DFT results

At the r2SCAN level, monoclinic Ta4OsRu3 (C2, #5) shows a mean nearest-neighbour (NN) distance of ruthenium for a coordination number of 14 of 2.935 Å and a mean nearest-neighbour (NN) distance of osmium for a coordination number of 14 of 2.937 Å.